- Al-site vacancy at the Sc-terminated surface of the CsCl-type ScAl(111) slab, ideal cut, lowest-energy termination: RPBE (remark: the same calculation in r2SCAN missed its lab check on pure metals' adatoms; this ideal face wouldn't be stable in equilibrium) migration energy 1.42 eV, activation energy Q for diffusion, formation plus migration, at exact stoichiometry and 300 °C 2.45 eV
- β-Si<sub>3</sub>N<sub>4</sub>, diffusion of interstitial arsenic, path: the lowest for long-range travel along one line, charge -1: HSE06 (remark: not checked against measurements) migration energy 0.39 eV, activation volume for migration (positive when the barrier increases with pressure) -1.6 Å³, slope of migration energy vs. tensile biaxial strain in the (001) plane 53 meV/%, (∂E<sub>m</sub>/∂ε)_min over orientations, uniaxial stress along [100], tension positive -49 meV/%, largest (most positive) strain coefficient of the migration energy among orientations, under uniaxial tension along [100] 105 meV/%
- surface Si vacancy on Si/Zr-terminated Zr<sub>2</sub>Si(211) (CuAl<sub>2</sub> structure), ideal cut, lowest-energy termination: PBEsol (remark: the same calculation in r2SCAN missed its lab check on pure metals' adatoms; this ideal face wouldn't be stable in equilibrium) migration barrier along [-111] 2.34 eV, sum of formation and migration energies for diffusion along [-111], stoichiometric composition at 300 °C 3.03 eV
- orthorhombic RhSi (space group Pnma), interstitial silicon (Si<sub>i</sub>): PBEsol (remark: the same calculation in r2SCAN missed its lab check on diffusion in compounds; a lower path may exist) activation energy for migration along [100] 1.46 eV, Q<sub>a</sub> (E<sub>f</sub> + E<sub>m</sub>), stoichiometric crystal at 300 °C 4.53 eV
- CaF2 (space group Fm-3m), Cu migration by the interstitial mechanism, path: the lowest for long-range travel, charge +1: PBEsol (remark: not checked against measurements) migration energy 1.30 eV, activation volume for migration (positive when the barrier increases with pressure) 14.4 Å³, minimum ∂E<sub>m</sub>/∂ε<sub>biax</sub> over orientations, (001) plane, tensile strain positive -121 meV/%, biaxial strain sensitivity of the activation energy for migration, (001) plane, tension positive, signed maximum over orientations -93 meV/%, (∂E<sub>m</sub>/∂ε)_min over orientations, uniaxial stress along [110], tension positive -107 meV/%, largest (most positive) strain coefficient of the migration energy among orientations, under uniaxial tension along [110] 60 meV/%
- Ru2Si (space group Pnma), Si on Ru's site paired with one Ru vacancy: PBEsol (remark: the same calculation in r2SCAN missed its lab check on diffusion in compounds; a lower path may exist) activation energy for migration along [100] 1.67 eV, Q<sub>a</sub> (E<sub>f</sub> + E<sub>m</sub>), stoichiometric crystal at 300 °C 4.07 eV, E<sub>m</sub> along b 1.48 eV, total diffusion barrier along the b axis including defect formation, at stoichiometry and 300 °C 3.89 eV, migration energy along b, referenced to the lowest-energy metastable state on the migration path 1.20 eV, activation energy for migration along [001] 1.67 eV
- diamond cubic Si (space group Fd-3m), Al migration by the interstitial mechanism, path: the lowest for long-range travel, charge +1: r2SCAN migration energy 1.26 eV
- 4H-SiC (space group P6<sub>3</sub>mc), vacancy-mediated arsenic diffusion on the silicon sublattice, path: the lowest for long-range travel, charge +1: PBEsol (remark: a change of spin could lower the barrier; not checked against measurements) migration energy 6.34 eV